r2SCAN+rVV10 gives Pca2₁ ZrO$_{2}$ with 3.12% Y on cation sites and 1.56% H on anion sites (stress-free, one quasi-random Zr31YO63H cell) a Q$_{Bader}$(Y), mean of 2.23 e, a Q$_{Bader}$(Zr), mean of 2.69 e, a Q$_{Bader}$(O), mean of -1.35 e and a Q$_{Bader}$(H), mean of -0.65 e.
r2SCAN+rVV10 gives polar orthorhombic (Pca21) HfO2 with Y on 6.25% of the cation sites and Ta on 6.25% of the cation sites (clamped to the polar phase's (001) plane at -2% biaxial strain, in its own lowest orientation, one quasi-random Hf28Y2Ta2O64 cell) a Q$_{Bader}$(Y), mean of 2.25 e, a Q$_{Bader}$(Hf), mean of 2.73 e, a Q$_{Bader}$(Ta), mean of 3.04 e and a Q$_{Bader}$(O), mean of -1.36 e.